## wurtzite AlN [P63mc], Hf on Al's site, charge +1, atom: Al with 4 N at 1.88 to 1.96 Å, 4.9 Å from the defect
PBEsol ΔSCF on r²SCAN geometries results
remark: such values missed their lab check, which had only other elements
binding-energy shift of the Al 2p photoemission peak from its position in the defect-free material: 0.56 eV

## zirconium nitride [Fm3̄m, #225], freestanding 0.66-nm-thick (111)-oriented thin film, 5 atomic layers, both faces Zr-terminated
DFT (r2SCAN) results
remark: this method missed its lab check on elements' work functions; magnetic here, unlike the bulk, perhaps spuriously
WF: 4.14 eV

## Si(100)-(2×1), with one I on each dimer atom, etch step (*Si)2(*SiI)SiI + HI(g) → (*Si)(*SiI)SiI2 + *SiH (HI breaking the Si-Si back bond), 1.18 nm² cell
transition-state theory on HSE06-D3(BJ)//r²SCAN+rVV10 results
remark: r2SCAN+rVV10 missed its lab check on barriers; a lower path may exist; includes the strain of a crowded layer
common logarithm of the rate in s⁻¹ per empty site for crossing the barrier from the gas at 1 Torr and 25 °C: -39.9
common logarithm of the rate in s⁻¹ per empty site for crossing the barrier from the gas at 1 Torr and 250 °C: -21.8
common logarithm of the rate in s⁻¹ per empty site for crossing the barrier from the gas at 1 Torr and 600 °C: -12.0
log10 of the rate constant in s⁻¹ for reaction from the adsorbed state at 25 °C: -34.9
log10 of the rate constant in s⁻¹ for reaction from the adsorbed state at 250 °C: -14.9
log10 of the rate constant in s⁻¹ for reaction from the adsorbed state at 600 °C: -4.3

## clean (0001) surface of β-Si₃N₄, surface Si atom (bonded to 3 N, and to Cl of the adsorbate; 0.2 Å below the adsorbate-free surface's top heavy atom) beside reacted SiH2Cl2 (split into ClH2Si (on N and Si) and Cl (on Si)), coverage 0.67 per nm²
PBEsol ΔSCF on r²SCAN+rVV10 geometries results
remark: its lab check passed, but had no case like this; the surface is metastable, as it has a lower form; other products may be lower
Si 2p3/2 XPS peak position on a binding-energy scale zeroed at the adsorbate-free surface's vacuum level and calibrated with one measured line: 107.82 eV
Si 2p3/2 binding energy shift relative to the substrate peak: 1.09 eV

## gas-phase dissociative electron attachment e⁻ + Ru(EtCp) → Ru⁻ + EtCp
B2GP-PLYP-D3(BJ)//ωB97X-D3(BJ) results
remark: not checked against measurements; an atom's spin-orbit lowering may be too small
thermochemical reaction threshold ΔE(0 K): 2.58 eV

## a-InGaZnO (In:Ga:Zn = 2:3:1), O atom (neighbours Ga at 1.82 Å (which has 3 O), Zn at 1.97 Å (4 O), In at 2.26 Å (6 O); 1.74 Å from the defect) at an O vacancy (charge 0; the missing O was bonded to 1 In, 1 Ga and 1 Zn; nearest metals Ga at 1.4 Å, Zn at 2.0 Å, In at 2.0 Å, In at 3.3 Å and Zn at 3.4 Å)
r²SCAN ΔSCF results
remark: not checked against measurements; a learned potential made the glass
EB(O 1s) − ⟨EB(O 1s, defect-free film)⟩: -0.63 eV

## two-atom system of uncharged Ar and Y in free space, lowest electronic state found, the interaction energy over the bare nuclei's repulsion
scalar-relativistic r²SCAN results
remark: not checked against measurements
ratio of the interatomic potential to the unscreened nuclear Coulomb repulsion at 1.2 Å: 0.00772
ratio of the interatomic potential to the unscreened nuclear Coulomb repulsion at 1.3 Å: 0.00583
ratio of the interatomic potential to the unscreened nuclear Coulomb repulsion at 1.4 Å: 0.00440
ratio of the interatomic potential to the unscreened nuclear Coulomb repulsion at 1.5 Å: 0.00332
ratio of the interatomic potential to the unscreened nuclear Coulomb repulsion at 1.6 Å: 0.00249
ratio of the interatomic potential to the unscreened nuclear Coulomb repulsion at 1.8 Å: 0.00137

## a-InGaZnO (In:Ga:Zn = 2:1:2), O atom (bonded to 1 In, 1 Ga and 1 Zn at 1.81 to 2.15 Å), defect-free, quenched sample 3
r²SCAN with semicore states results
remark: such values missed their lab check; a learned potential made the glass
C_Q(¹⁷O): 5.13 MHz

## hexagonal MoSe₂ (2H, P63/mmc) with 6.25% Br occupancy of the Se site (2.0×10²¹ Br atoms/cm³), bulk layered crystal, periodic array of neutral dopants, at the undoped r2SCAN+rVV10 lattice, no spin-orbit coupling
LAK on r²SCAN+rVV10 geometries results
remark: not checked against measurements; its carriers are neither clearly free nor bound
mag. moment/dopant: 0.97 Bohr magnetons
local magnetic moment of Br: 0.04 Bohr magnetons
mag. moment on the atoms bonded to Br: 1.2 Bohr magnetons

## Al on the W site at the coincidence interface between tetragonal WSi₂(110) and Ti-terminated TiN(111), one solute atom per 0.71 nm², matched at 4:9 surface cells, rotated by 0.2°, TiN strained by 1.2% and 0.4%
DFT (r2SCAN) results
remark: this method missed its lab check; an idealized interface, with no sites tried inside the TiN; the conductor would break within itself first
Rice-Wang change in cleavage work per impurity atom (negative when embrittling), impurity left on the TiN side of the cleaved interface: -0.05 eV
solute-induced change in the work of separation per unit area, with the solute left on the TiN fracture surface: -0.01 J m-2

## an isolated pair of neutral Sr and Mo atoms, lowest electronic state found, classical scattering by the repulsive part of the potential, by centre-of-mass energy
scalar-relativistic CCSD(T) results
remark: not checked against measurements; less sure, as one determinant describes the pair poorly
transport cross section at 100 eV: 4.82 Å²
transport cross section at 300 eV: 3.08 Å²
transport cross section at 1000 eV: 1.67 Å²
transport cross section at 3000 eV: 0.866 Å²

## 4H-silicon carbide, F incorporated on the C sublattice (F_C), 4H polytype, charge -1, on the C site with 4 Si at 1.88 to 1.90 Å, atom: Si with 3 C at 1.85 Å and 3 Si at 2.50 to 2.52 Å, 2.5 Å from the defect
HSE06 ΔSCF on r²SCAN geometries results
remark: such values missed their lab check; the frozen core may make Si's shifts 10 to 20% too large
Si 2p core-level shift relative to the same site in the perfect crystal: -1.59 eV
Si 2p XPS chemical shift vs. the mean of all silicon sites in the defect-free crystal: -1.57 eV

## WCl₆ on Ru(0001) precovered with 0.25 ML O in hcp sites, (2×2) cell, coverage 0.99 per nm², reacted: split into WCl4 (on O and Ru) and 2 × Cl (on Ru), 2 W-Cl bonds opened
rev-vdW-DF2 results
remark: not checked against measurements
reactive chemisorption energy, gas-phase reference (negative = exothermic): -5.45 eV

## rhodium aluminide [Pm3̄m, #221], freestanding 1.04-nm-thick (100)-oriented thin film, 7 atomic layers, both faces Al-terminated, 300 K, current along [010]
PBEsol on rescaled r²SCAN geometries results
remark: not checked against measurements; the relaxation wasn't fully converged; functionals differ widely on its moments
G_ball/W (ΔEF = -0.2 eV): 7.26 G₀/nm
G_ball/W (ΔEF = -0.1 eV): 9.21 G₀/nm
G_ball/W (ΔEF = +0.1 eV): 13.5 G₀/nm
G_ball/W (ΔEF = +0.2 eV): 14.3 G₀/nm

## the aqueous cleavage of the Si-N bond of Si(OSiH3)2(NH2)-NHSiH3 (a cluster model of silicon oxynitride) by H3PO4, 3 further explicit waters, etchant at 1 mol/L, associative path
LC-ωPBE-D3(BJ)/SMD//B3LYP-D4 results
remark: this method missed its lab check; the change with temperature is unreliable; probably overstates the barrier, as another protonated group would leave first; ωB97M-V's Si-N barriers are far below those from measured etch rates
decadic logarithm of the Eyring–Polanyi rate per bond in s⁻¹ at 80 °C with etchant at 1 mol dm⁻³: 7.7
decadic logarithm of the Eyring–Polanyi rate per bond in s⁻¹ at 160 °C with etchant at 1 mol dm⁻³: 6.5

## gas-phase reaction FeF → Fe + F
PBE0-D3(BJ) results
remark: a ground state's spin is unsure
Fe-F bond length to the leaving ligand in the reactant: 1.777 Å
summed Wiberg-Mayer bond order to the departing ligand: 0.50
relaxed force constant of the bond that breaks: 362 N/m
Bader charge of the leaving ligand in the reactant: -0.74 e
unrelaxed electronic dissociation energy: 466 kJ/mol

## bare TiN(100), reaction HfCl4 → HfCl3* + Cl* at a full inhibitor layer of trimethoxy(propyl)silane (bound by Si(nPr)(OMe)3 → SiC5H13O2* + CH3O*; 1.7 per nm²), 1.78 nm² cell, gas at 10 Pa
transition-state theory on r²SCAN+rVV10 results
remark: not checked against measurements; from a constrained structure, not a true saddle; its electronic state is in doubt; with estimated vibrations
log10(r_net / s⁻¹) per site at 150 °C, competing reactions neglected: 4.2
log10(r_net / s⁻¹) per site at 250 °C, competing reactions neglected: 4.1
log10(r_net / s⁻¹) per site at 350 °C, competing reactions neglected: 4.1

## gas-phase reaction Fe(tfac)3 → Fe(tfac)2 + tfac, tfac: trifluoroacetylacetonato
PBE0-D3(BJ) results
remark: a ground state's spin is unsure
shortest Fe-O bond to the ligand that leaves, measured in the reactant before dissociation: 2.010 Å
upper end of the range of Fe–O distances to the leaving ligand in the optimized reactant structure: 2.029 Å
summed Wiberg-Mayer bond order to the departing ligand: 0.61
Bader charge of the leaving ligand in the reactant: -0.67 e
unrelaxed electronic dissociation energy: 345 kJ/mol

## gas-phase dissociation HfCp(OH)2 → Hf(OH)2 + Cp
B2GP-PLYP-D3(BJ)//ωB97X-D3(BJ) results
remark: not checked against measurements
bond dissociation energy at 0 K: 4.33 eV

## H/bcc-Mo(211) (8.2 atoms nm⁻², randomly deposited, then annealed), mean of 2 samples, 146 Å² surface cell
DFT (r2SCAN) results
remark: not checked against measurements
fraction of reflected electrons with conserved in-plane wavevector: 0.62
interband share of electron reflection: 0.31

## isolated slab with 8 metal-atom layers built from bulk ferroelectric Pca21 ZrO₂ in the (110) orientation, polar axis c, with 3 × (O replaced by 2 F) on each face per 37 Å² cell
r²SCAN+rVV10 results
remark: not checked against measurements; it may have no barrier to the lower form; only metastable
separation of cation layers 1 and 2 (layer 1 at the face with the higher vacuum level): 1.774 Å
separation of cation layers 2 and 3 (layer 1 at the face with the higher vacuum level): 1.994 Å
separation of cation layers 3 and 4 (layer 1 at the face with the higher vacuum level): 1.695 Å
separation of cation layers 4 and 5 (layer 1 at the face with the higher vacuum level): 1.988 Å
separation of cation layers 5 and 6 (layer 1 at the face with the higher vacuum level): 1.664 Å
separation of cation layers 6 and 7 (layer 1 at the face with the higher vacuum level): 2.003 Å

## OH-terminated m-HfO₂(1̄11) (terminal OH: 2.3 nm⁻², bridging OH: 2.3 nm⁻²), C atom (in C6H15O3Si; bonded to 3 H and C; one of 3 alike) of the adsorbed product of the step O-H* + Si(OEt)4 → O-Si(OEt)3* + EtOH, coverage 0.76 per nm²
HSE06 ΔSCF on r²SCAN+rVV10 geometries results
remark: not checked against measurements; the product may have lower forms
core-level C 1s binding-energy shift (relative to C bonded to 3 H and C in gaseous Si(OEt)4): -0.72 eV

## N_O in amorphous In-Ga-Zn-O (In:Ga:Zn = 4:1:1), at an O site originally bonded to Ga at 1.82 Å, In at 2.11 Å, In at 2.17 Å
HISS results
remark: a learned potential made the glass; not checked against measurements, and a related check on crystals missed; one site in one model
transition level ε(+/-) measured down from the CBM: 0.99 eV
transition level ε(+/-) measured from the VBM: 2.11 eV

## layered hexagonal Al₀.₆₇Sc₀.₃₃N doped with 16.7 cat% La, held flat, clamped to the wurtzite phase's (0001) plane at -3% biaxial strain, one quasi-random Al24Sc16La8N48 cell
HSE06 on r²SCAN+rVV10 geometries results
remark: this method missed its lab check
computed energy gap (counting any defect levels): 2.91 eV